Simulation summary

When an O atom (bonded to C, and to Ga of the surface; accepting an H bond from O) of intact adsorbed hexafluoroacetylacetone (enol) on amorphous InGaZnO4 with 6.9 OH groups/nm² (θ = 0.86 nm⁻²) is calculated with r2SCAN ΔSCF on r2SCAN+rVV10 geometries (remark: its lab check passed, but had no case like this; one small patch, and a learned potential made the glass; the surface is metastable, as it has a lower form; at best metastable, as a reacted form is lower; a bond of the surface opens), the O 1s binding energy (referenced to the vacuum level of the adsorbate-free surface, calibrated to one measured line) is 536.89 eV, the O 1s core-level shift with respect to the substrate line is 2.35 eV, the ΔBE_initial(O 1s) vs. substrate peak is 1.08 eV and the final-state term of ΔEB(O 1s) relative to the substrate peak is 1.27 eV.
We ran r2SCAN ΔSCF on r2SCAN+rVV10 geometries on an O atom (in C2H3O2; bonded to C, and to In of the surface; one of 2 alike) of reacted acetic acid (split into C2H3O2 (on In) and H (on O)) on bixbyite In2O3 exposing an adsorbate-free (111) plane (θ = 0.56 nm⁻²) (remark: other products may be lower) and found that its O 1s binding energy (referenced to the vacuum level of the adsorbate-free surface, calibrated to one measured line) is 537.06 eV, its O 1s core-level shift with respect to the substrate line is 2.12 eV, its ΔBE_initial(O 1s) vs. substrate peak is 0.78 eV and its final-state term of ΔEB(O 1s) relative to the substrate peak is 1.34 eV.
When a surface O atom (bonded to H and Zn, and to Hf of the adsorbate; donating an H bond to O; 0.6 Å above the adsorbate-free surface's top heavy atom) beside the adsorbed product of the step O-H* + HfCl4 → O-HfCl3* + HCl on hydroxyl-covered wurtzite-type ZnO(0001) bearing 5.6 bridge-bonded OH groups per square nanometer (θ = 0.92 nm⁻²) is calculated with PBEsol ΔSCF on r2SCAN+rVV10 geometries (remark: its lab check passed, but had no case like this; the slab has an unscreened polarization field; the slab's own field lowers the top's lines by roughly 0.2 eV against the substrate's; the product may have lower forms), the O 1s binding energy (referenced to the vacuum level of the adsorbate-free surface, calibrated to one measured line) is 533.75 eV and the O 1s core-level shift with respect to the substrate line is 0.23 eV.
When a surface O atom (bonded to Si, and to Mo of the adsorbate; 0.3 Å below the adsorbate-free surface's top heavy atom) beside the adsorbed product of the step O-H* + MoOCl4 → O-MoCl4(OH)* on OH-terminated α-cristobalite SiO2(101) bearing 4.9 single Si–OH groups per square nanometer (θ = 0.61 nm⁻²) is calculated with r2SCAN ΔSCF on r2SCAN+rVV10 geometries (remark: its lab check passed, but had no case like this; the product may have lower forms), the O 1s binding energy (referenced to the vacuum level of the adsorbate-free surface, calibrated to one measured line) is 537.28 eV, the O 1s core-level shift with respect to the substrate line is -0.69 eV, the ΔBE_initial(O 1s) vs. substrate peak is 0.75 eV and the final-state term of ΔEB(O 1s) relative to the substrate peak is -1.44 eV.
We ran r2SCAN ΔSCF on r2SCAN+rVV10 geometries on an O atom (in CHO2; bonded to C, and to Hf of the surface; one of 2 alike) of reacted HCOOH (split into CHO2 (on Hf) and H (on O)) on hydroxylated (-111) face of monoclinic-phase HfO2 bearing 2.3 terminal and 2.3 bridging OH groups per square nanometer (θ = 0.76 nm⁻²) (remark: its lab check passed, but had no case like this; other products may be lower) and found that its O 1s binding energy (referenced to the vacuum level of the adsorbate-free surface, calibrated to one measured line) is 537.49 eV, its O 1s core-level shift with respect to the substrate line is 2.28 eV, its ΔBE_initial(O 1s) vs. substrate peak is 1.08 eV and its final-state term of ΔEB(O 1s) relative to the substrate peak is 1.20 eV.
We ran HSE06 ΔSCF on r2SCAN+rVV10 geometries on an O atom (in C2F3O2; bonded to C, and to Al of the surface) of reacted CF3COOH (split into C2F3O2 (on Al) and H (on O)) on amorphous Al2O3 with 7.2 OH per nm² (coverage 0.90 per nm²) (remark: its lab check passed, but had no case like this; one small patch, and a learned potential made the glass; the surface is metastable, as it has a lower form; other products may be lower) and found that its O 1s binding energy (referenced to the vacuum level of the adsorbate-free surface, calibrated to one measured line) is 537.90 eV and its O 1s core-level shift with respect to the substrate line is 1.91 eV.
We ran PBEsol ΔSCF on r2SCAN+rVV10 geometries on a surface O atom (bonded to H and Ga, and to Hf of the adsorbate; level with the adsorbate-free surface's top heavy atom) beside the adsorbed product of the step O-H* + HfCl4 → O-HfCl3* + HCl on (110) surface of GaAs with one OH group bound to each outermost gallium atom and one hydrogen atom to each outermost arsenic atom (θ = 0.74 nm⁻²) (remark: its lab check passed, but had no case like this; the surface is metastable, as it has a lower form; the product may have lower forms) and found that its O 1s binding energy (referenced to the vacuum level of the adsorbate-free surface, calibrated to one measured line) is 536.65 eV.
We ran PBEsol ΔSCF on r2SCAN+rVV10 geometries on a surface O atom (bonded to Si, and to Hf of the adsorbate; level with the adsorbate-free surface's top heavy atom) beside the adsorbed product of the step O-H* + HfCl4 → O-HfCl3* + HCl on Si0.5Ge0.5(100) with OH and H coadsorbed at the Si and Ge sites, respectively, of every dimer, on alternate sides of the row (θ = 0.82 nm⁻²) (remark: its lab check passed, but had no case like this; one random arrangement of the alloy; the product may have lower forms) and found that its O 1s binding energy (referenced to the vacuum level of the adsorbate-free surface, calibrated to one measured line) is 536.18 eV.
We ran PBEsol ΔSCF on r2SCAN+rVV10 geometries on an O atom (in MoO2; bonded to Mo) of the adsorbed product of the step MoO2Cl* → MoO2* + Cl* (earlier: MoO2Cl2 dissociates at its bond to Cl) on pristine iridium (111) substrate (θ = 0.98 nm⁻²) (remark: its lab check passed, but had no case like this; the product may have lower forms) and found that its O 1s core-level binding energy relative to EF (calibrated against one experimental peak) is 529.23 eV.
We ran HSE06 ΔSCF on r2SCAN+rVV10 geometries on a surface O atom (bonded to H and Ga, and to Ga of the adsorbate; 0.3 Å below the adsorbate-free surface's top heavy atom) beside the adsorbed product of the step O-H* + GaMe3 → O-GaMe2* + CH4 on hydroxyl-covered β-Ga2O3(010) slab with 5.8 terminal and 5.8 bridging OH per nm² of surface (θ = 0.73 nm⁻²) (remark: its lab check passed, but had no case like this; the product may have lower forms) and found that its O 1s binding energy (referenced to the vacuum level of the adsorbate-free surface, calibrated to one measured line) is 537.45 eV and its O 1s core-level shift with respect to the substrate line is 1.69 eV.
When a surface O atom (bonded to 4 Mg, and to Ti of the adsorbate; 0.4 Å above the adsorbate-free surface's top heavy atom) beside intact adsorbed Ti(NMe2)4 on MgO(100) (clean surface) (θ = 0.71 nm⁻²) is calculated with r2SCAN ΔSCF on r2SCAN+rVV10 geometries (remark: its lab check passed, but had no case like this), the O 1s binding energy (referenced to the vacuum level of the adsorbate-free surface, calibrated to one measured line) is 533.88 eV, the O 1s core-level shift with respect to the substrate line is 0.01 eV, the ΔBE_initial(O 1s) vs. substrate peak is 0.67 eV and the final-state term of ΔEB(O 1s) relative to the substrate peak is -0.66 eV.
When an O atom (bonded to H and C, and to Cu of the surface) of intact adsorbed iPrOH on bare Cu(111) (coverage 1.14 per nm²) is calculated with PBEsol ΔSCF on r2SCAN+rVV10 geometries, the O 1s core-level binding energy relative to EF (calibrated against one experimental peak) is 532.67 eV.
We ran r2SCAN ΔSCF on r2SCAN+rVV10 geometries on an O atom (bonded to 2 Si of the surface) of reacted N2O (split into N2 (with no bond to the surface) and O (on Si)) on hydrogen-terminated silicon (111) with one hydrogen atom on each outermost silicon atom (θ = 0.87 nm⁻²) (remark: other products may be lower) and found that its O 1s binding energy (referenced to the vacuum level of the adsorbate-free surface, calibrated to one measured line) is 535.82 eV.
We ran PBEsol ΔSCF on HSE06 geometries on the mean line of the regular O atoms inside the amorphous SiO2 in a stack of SiO2/4H-SiC stack with (0001) and (000-1) interfaces (model 4) (remark: one small model of the interface) and found that its O 1s core-level binding energy referenced to the VBM of 4H-SiC and calibrated against one experimental peak is 531.63 eV.
We ran HSE06 ΔSCF on the mean line of the regular O atoms inside the amorphous HfO2 in a stack of HfO2 on the In-terminated InP(001) surface (remark: one small model of the interface) and found that its O 1s line position on the binding-energy scale (InP VBM at zero, calibrated to one measured line) is 529.05 eV.
We ran RPBE ΔSCF on r2SCAN+rVV10 geometries on a surface O atom (bonded to 3 Ru, and to Mo of the adsorbate; 0.4 Å above the adsorbate-free surface's top heavy atom) beside the adsorbed product of the step MoO2Cl2 → MoO2Cl* + Cl* on (2×2)-O/Ru(0001) (0.25 ML, hcp hollow) (θ = 0.99 nm⁻²) (remark: its lab check passed, but had no case like this; the product may have lower forms) and found that its O 1s core-level binding energy relative to EF (calibrated against one experimental peak) is 530.49 eV.
We ran RPBE ΔSCF on r2SCAN+rVV10 geometries on an O atom (in C5MoO5; bonded to C; one of 5 alike) of reacted Mo(CO)6 (split into C5MoO5 (on Ni and Si) and CO (on Ni)) on clean NiSi(010) surface (indexed in Pnma with b as the shortest axis) (θ = 0.89 nm⁻²) (remark: its lab check passed, but had no case like this; the thin slab distorts; the surface is metastable, as it has a lower form; other products may be lower; a charge-transfer final state, so the main line may lie higher) and found that its O 1s core-level binding energy relative to EF (calibrated against one experimental peak) is 532.71 eV.
We ran PBEsol ΔSCF on r2SCAN+rVV10 geometries on an O atom (bonded to 2 H, and to Mo of the surface) of intact adsorbed H2O on pristine molybdenum (110) substrate (θ = 0.89 nm⁻²) (remark: at best metastable, as a reacted form is lower) and found that its O 1s core-level binding energy relative to EF (calibrated against one experimental peak) is 533.55 eV.
When the mean line of the regular O atoms inside the monoclinic HfO2 in a stack of interface model of monoclinic HfO2(001) on a-SiO2 is calculated with HSE06 ΔSCF (remark: one small model of the interface), the core-level O 1s binding energy (from the valence band maximum of monoclinic HfO2, calibrated to one measured line) is 527.41 eV.
When an O atom (bonded to 1 Al at 1.76 Å and 2 Hf at 2.03 to 2.08 Å; bonded to the added Al; 4.0 Å into the amorphous HfO2 from the electrode's outer plane) at Al on Hf's site (3.1 Å into the amorphous HfO2 from the electrode's outer plane) in a stack of amorphous HfO2 capacitor with TiN(001) electrodes and 5.2 excess O atoms per nm² is calculated with LAK ΔSCF on r2SCAN geometries (remark: atoms' shifts narrowly missed their lab check; one small model of the interface; the stack has a lower, rebuilt form; includes a wider rearrangement of the stack; the oxide's binding energies are probably too high), the O 1s core-level binding energy referenced to EF and calibrated against one experimental peak is 529.64 eV.
We ran r2SCAN ΔSCF on r2SCAN+rVV10 geometries on a surface O atom (bonded to Si, and to Hf of the adsorbate; level with the adsorbate-free surface's top heavy atom) beside the adsorbed product of the step O-H* + HfCl4 → O-HfCl3* + HCl on OH-covered 4H-SiC (0001) face (one OH per topmost silicon atom) (θ = 1.02 nm⁻²) (remark: its lab check passed, but had no case like this; an idealized termination; the product may have lower forms) and found that its O 1s binding energy (referenced to the vacuum level of the adsorbate-free surface, calibrated to one measured line) is 535.30 eV.
When an O atom (in ClMoO2; bonded to Mo, and to In of the surface; one of 2 alike) of the adsorbed product of the step MoO2Cl2 → MoO2Cl* + Cl* on InP(110) (clean surface) (θ = 0.68 nm⁻²) is calculated with r2SCAN ΔSCF on r2SCAN+rVV10 geometries (remark: its lab check passed, but had no case like this; the product may have lower forms; less sure, as electrons probably drifted into a level that the hole pulls down), the O 1s binding energy (referenced to the vacuum level of the adsorbate-free surface, calibrated to one measured line) is 535.98 eV.
When an O atom (in Cl2MoO2; bonded to Mo, and to Al of the surface) of reacted MoO2Cl2 (split into Cl2MoO (on Al and Ru) and O (on Al and Ru)) on RuAl(110) (clean surface) (θ = 1.00 nm⁻²) is calculated with r2SCAN ΔSCF on r2SCAN+rVV10 geometries (remark: its lab check passed, but had no case like this; other products may be lower), the O 1s core-level binding energy relative to EF (calibrated against one experimental peak) is 530.18 eV.
When an O atom (bonded to C; O-C 1.16 Å; one of 2 alike) of gaseous dicobalt octacarbonyl (Co2(CO)8) (isolated, in vacuum) is calculated with r2SCAN ΔSCF on r2SCAN+rVV10 geometries, the EB(O 1s) (E_vac = 0, calibrated to one experimental line) is 538.81 eV, the XPS chemical shift of O 1s vs. O bonded to 2 H in H2O(g) is -1.09 eV, the O 1s initial-state shift vs. O bound to 2 H in H2O(g) is 1.77 eV and the final-state component ΔE_final of the O 1s shift from O bonded to 2 H in H2O gas is -2.86 eV.